According to PBEsol, a (11-20) slab of rhombohedral HgIn4P4S in R3m (6.2 Å thick film) has an ionisation energy of 5.3 eV. At the optB88-vdW level, Ga substituting for Pt in MgScPtCu in F-43m (1 in 8) shows a density of states within about 0.4 eV of the Fermi energy of 0.534 states/eV per atom. At the r2SCAN level, a (010) slab of monoclinic BaFeN3 in C2/m (8.9 Å thick film) shows a mean nearest-neighbour distance of 1.706 Å, a distance between the top and bottom atomic planes of the slab of 6.928 Å and a minimum atomic pair distance r_min of 1.164 Å. At the r2SCAN+rVV10 level, the (001) surface of MgScNi in Cmcm (7.5 Å film) shows a density of states within about 0.2 eV of the Fermi energy of 0.860 states/eV per atom.